First-principles data

monoclinic bismuth manganite (space group C2/c) by r2SCAN+U -> 44 component of the elastic stiffness tensor in Voigt notation 41.8 GPa, 55 component of the elastic stiffness tensor in Voigt notation 63.4 GPa, 66 component of the elastic stiffness tensor in Voigt notation 66.8 GPa, 15 component of the elastic stiffness tensor in Voigt notation 26.1 GPa, 25 component of the elastic stiffness tensor in Voigt notation 14.0 GPa, 35 component of the elastic stiffness tensor in Voigt notation -5.8 GPa
K2PrNpO6 (space group Fm-3m) by r²SCAN (remark: 4f levels left out) -> energy above the convex hull 32 meV atom⁻¹, density 5.46 g/cm^3